Computed values

When B on Si's site next to Mg on Si's site in α-quartz SiO2 [P3221] (charge 0, spin 1/2, about C1 symmetry, nucleus: Si with 4 O at 1.60 to 1.61 Å, 3.59 Å from the atom with the most spin) is calculated with r²SCAN on HSE06 geometries, the integrated spin magnetization in the atom's Voronoi volume is 0.000 electrons.